{"formula": "CaSiTeO6", "sg": "P-6c2", "xc": "r²SCAN", "bulk modulus B0 [GPa]": 130}
{"formula": "YScO3", "sg": "Pnma", "xc": "r²SCAN", "bulk modulus B0 [GPa]": 178}
{"formula": "Hf3InB4", "sg": "P-6m2", "xc": "r²SCAN", "bulk modulus B0 [GPa]": 184}
{"formula": "ScAlO3", "sg": "R3c", "xc": "r²SCAN", "bulk modulus B0 [GPa]": 195, "expt.": "ScAlO3 (orthorhombic perovskite, Pnma): bulk modulus 232 GPa (298 K)"}
{"formula": "TiMo2ZnC2", "sg": "P63/mmc", "xc": "r²SCAN", "bulk modulus B0 [GPa]": 222}
{"formula": "RbPrCdS3", "sg": "Cmcm", "xc": "r2SCAN+rVV10", "bulk modulus B0 [GPa]": 28}
{"formula": "NaSnCl3", "sg": "R3c", "xc": "r²SCAN", "bulk modulus B0 [GPa]": 9}
{"formula": "CsGa2SbTe2", "sg": "P-4m2", "xc": "r2SCAN+rVV10", "bulk modulus B0 [GPa]": 33}
{"formula": "Nb11Tc6H", "sg": "I-4m2", "xc": "r²SCAN", "bulk modulus B0 [GPa]": 227}
{"formula": "LiAlSiS4", "sg": "Pc", "xc": "r²SCAN", "bulk modulus B0 [GPa]": 34}
{"formula": "α-Zr", "sg": "P63/mmc", "xc": "r²SCAN", "bulk modulus B0 [GPa]": 95, "expt.": "bulk modulus 91.1 GPa"}
{"formula": "TeS2", "sg": "R-3m", "xc": "r2SCAN+rVV10", "bulk modulus B0 [GPa]": 32}